Ti2TaMo2 (space group R-3m) by DFT-r2SCAN -> Ranganathan–Ostoja-Starzewski anisotropy index 0.29
VIrSi (space group P-6m2), 193Ir Mössbauer spectrum by DFT-r2SCAN -> Ir Mössbauer ΔE_Q 2.05 mm/s, main component V_zz of the EFG tensor at Ir 13.3 ×10²¹ V/m², EFG asymmetry parameter η at the Ir site 0.00
tetragonal BaTe2 (100) deposited on cubic PbSe (111) by r²SCAN+rVV10 with HSE06 band edges (remark: this method missed its lab check) -> barrier height for holes going from BaTe2 to PbSe -0.02 eV, barrier height for electrons going from PbSe to BaTe2 0.89 eV
YMg11Au (space group C2/m) by DFT-r2SCAN -> main component V_zz of the EFG tensor at Au -4.87 ×10²¹ V/m², EFG asymmetry parameter η at the Au site 0.53, Au quadrupolar coupling magnitude 64.5 MHz, highest pure quadrupole resonance frequency of gold 33.7 MHz
Nb2Mn3Ru (space group C2) by DFT-r2SCAN -> atomic volume 14.9 Å³ per atom
NiPd8Au2 (space group P-1) by DFT-r2SCAN -> Au quadrupolar coupling magnitude 32.8 MHz, highest pure quadrupole resonance frequency of gold 18.7 MHz
HfMn6Si6 (space group P6/mmm) by r²SCAN+SOC -> m_orb(Mn) for M ∥ c 0.025 Bohr magnetons, orbital moment μ_L of Mn for spins parallel to the a axis 0.019 Bohr magnetons
rhombohedral lanthanum aluminate (space group R-3c), aluminum vacancy (V_{Al}) by DFT-HSE06 (remark: the host may rearrange around v_Al(+2); the host may rearrange around v_Al(+1); a lower state of v_Al(+2) may be missing) -> (2+/+) charge transition level above the VBM 0.59 eV, (2+/+) charge transition level below the CBM 4.87 eV
Y2IrAgAl4 (space group Amm2), iridium-193 Mössbauer spectra by DFT-r2SCAN -> Ir Mössbauer ΔE_Q 1.79 mm/s, main component V_zz of the EFG tensor at Ir 11.6 ×10²¹ V/m², EFG asymmetry parameter η at the Ir site 0.15
VNiGe (space group Pnma) by DFT-r2SCAN -> critical temperature for antiferromagnetic order 449 K, maximum magnon velocity v_max 69 km s⁻¹
Ti3Cu4Si4 (space group Immm) by r²SCAN+SOC -> magnetocrystalline anisotropy coefficient 0.0092 MJ/m³, magnetic anisotropy ΔE 0.0029 meV per magnetic atom
SiC (silicon carbide) (space group P3m1) by DFT-r2SCAN (remark: signs depend on the cell's orientation) -> 22 component of the linear electro-optic tensor r 0.26 pm/V, 13 component of the linear electro-optic tensor r 0.25 pm/V, 33 component of the linear electro-optic tensor r -0.23 pm/V
ordered Sr0.25Ca0.75Ni2 (space group R3m) by r²SCAN+SOC -> magnetocrystalline anisotropy coefficient 0.0037 MJ/m³, magnetic anisotropy ΔE 0.0005 meV per magnetic atom
a-Nb28.57O71.43, interstitial nickel (Ni_{i}), mean over sites by DFT-HSE06 (remark: this method failed its lab check; a learned potential made the glass; the carrier often lies away from the defect) -> (4+/3+) charge transition level above the VBM 1.74 eV, (4+/3+) charge transition level below the CBM 2.58 eV, (4+/2+) charge transition level above the VBM 1.42 eV, (4+/2+) charge transition level below the CBM 2.89 eV
LaFe2SiP (space group I4mm) by DFT-r2SCAN (remark: With all its spins parallel, the crystal lies 71 meV per spin above this order in r2SCAN, which is far less than in the model. So its spins don't follow the model, and none of these values can be relied on) -> critical temperature for antiferromagnetic order 323 K
La2ScInO6 (space group P21/c), holes by HSE06+SOC -> S (300 K, doping 1e+21 cm⁻³) 95 uV/K